Calculations on Li_Ga in wurtzite gallium nitride [P63mc, No. 186] (charge +1, spin 3/2, about Cs symmetry, nucleus: Ga with 4 N at 1.92 to 1.96 Å, 3.84 Å from the atom with the most spin, mean of 3 alike) with r2SCAN on HSE06 geometries (remark: a lower, rearranged state exists; the ground state is unsure) yield an e²qQ/h for ⁶⁹Ga of -9.87 MHz and an atomic spin population (Voronoi partitioning) of -0.002 electrons.
Calculations on v_In in monoclinic IGZO (InGaZnO4) [P2/m, No. 10] (Ga and Zn ordered in rows, charge -2, spin 1/2, on the In site with 6 O at a mean 2.19 Å, about Cs symmetry, nucleus: Ga with 5 O at 1.86 to 2.21 Å, 4.62 Å from the atom with the most spin, mean of 2 alike) with DD-PBE0 on HSE06 geometries yield an e²qQ/h for ⁶⁹Ga of -10.7 MHz and an atomic spin population (Voronoi partitioning) of 0.000 electrons.
With PBEsol on HSE06 geometries, we obtain for the C_O-C_O complex in monoclinic gallium oxide (charge -1, spin 1/2, on the O site with 3 Ga at a mean 1.87 Å and the O site with 3 Ga at a mean 1.87 Å, about C2h symmetry, nucleus: Ga with 3 O at 1.85 to 1.87 Å and 1 C at 1.99 Å, 1.99 Å from the atom with the most spin, mean of 4 alike) an e²qQ/h for ⁶⁹Ga of -20.2 MHz and an atomic spin population (Voronoi partitioning) of 0.065 electrons.